When KSe2Sm [R-3m] (at 300 K) is calculated with r²SCAN+rVV10, the lattice thermal conductivity is 4.1 W/(m K), the isotopically pure lattice thermal conductivity is 4.3 W/(m K), the lattice thermal conductivity in 100 nm grains is 3.2 W/(m K), the lattice thermal diffusivity is 3.0 mm²/s, the isochoric heat capacity is 1.35 MJ/(m³ K) and the heat capacity weighted anharmonic linewidth percent of frequency is 1.1.